Computed values

When the aqueous cleavage of the Hf-N bond of HfF3-NHHf(OH)3 (a cluster model of the oxidised surface of a nitride of Hf) by H3PO4 (3 further explicit waters, etchant at 1 mol/L, a path on which the metal first binds the new group) is calculated with ωB97M-V/C-PCM//B3LYP-D4 (remark: this method missed its lab check; includes the metal's uptake of water; the metal may hold too few waters; forms with a further bridge, which can be much lower, were left out), the G(reactant complex) − G(separated reactants) at 25 °C is -211.8 kJ mol⁻¹, the G(TS1) − G(separated reactants) for Hf–O formation at 25 °C is -200.7 kJ mol⁻¹, the relative free energy of the pre-cleavage intermediate carrying a new non-aqua ligand on the metal (25 °C, sum of isolated reactants set to zero) is -268.3 kJ mol⁻¹, the Gibbs energy at 25 °C of the second transition state, where the hafnium–nitrogen bond breaks, referenced to infinitely separated reactants is -214.3 kJ mol⁻¹ and the ΔG(separated reactants → product complex) at 25 °C is -316.6 kJ mol⁻¹.